Calculated properties

When Ca2Co3Ag in R-3m is calculated with MACE-MPA-0 (machine-learned potential), the minimum optical phonon frequency ω_min at the Γ point (imaginary modes negative) is 57.16 1/cm.
When Au2CaGe2 in #139 is calculated with DFT-HSE06, the minimum optical phonon frequency ω_min at the Γ point (imaginary modes negative) is 26.20 1/cm.
We ran DFT-PBEsol on Cd3MgBa2Ge4 in #21 ((001) in-plane biaxial strain of +1%, no out-of-plane cell relaxation) and found that its minimum optical phonon frequency ω_min at the Γ point (imaginary modes negative) is 30.32 1/cm.
When BiAg5F8 in #12 (lattice parameters set to Ag5InF8 values) is calculated with PET-MAD-S 1.6 (machine-learned potential), the minimum optical phonon frequency ω_min at the Γ point (imaginary modes negative) is -63.73 1/cm.